{"formula": "amorphous SiO₂ with 4.1×10¹⁴ OH/cm²", "case": "H2 adsorbed on a full inhibitor layer of (diethylamino)trimethylsilane (bound by SiMe3(NEt2) + H* → SiC3H9* + C4H11N; 2.8 per nm²), 1.45 nm² surface unit cell", "xc": "transition-state theory on HSE06-D3(BJ)//r²SCAN+rVV10", "remark": "r2SCAN+rVV10 missed its lab check on layers' densities and losses; one patch of a glass that a learned potential made; the slab has a lower form", "log10 of the rate coefficient for molecular desorption in s⁻¹ at 150 °C": 11.6, "log10 of the rate coefficient for molecular desorption in s⁻¹ at 250 °C": 11.6, "log10 of the rate coefficient for molecular desorption in s⁻¹ at 350 °C": 11.5, "log10 of the rate coefficient for molecular desorption in s⁻¹ at 450 °C": 11.4}